dimagnesium silicate (P-3m1, #164), As_Si center, 1 out of 6
functional: LAK
total spin magnetic moment of the cell: 1 μ_B
highest spin magnetic moment among all atomic sites: 0.290 μ_B

indium orthotantalate (Pnc2, #30), Hg_In center, 1 out of 4
functional: r²SCAN
total spin magnetic moment of the cell: 1 μ_B
highest spin magnetic moment among all atomic sites: 0.239 μ_B

distrontium stannate (Cmce, #64), Sc_Sn center, 16.7% Sc doping
functional: r²SCAN
total spin magnetic moment of the cell: 1 μ_B
highest spin magnetic moment among all atomic sites: 0.243 μ_B

CoAgRb₂Cl₆ (Fm-3m, #225), S_Cl center, 1 out of 24
functional: DD-r2SCANH
total spin magnetic moment of the cell: 7 μ_B
highest spin magnetic moment among all atomic sites: 2.422 μ_B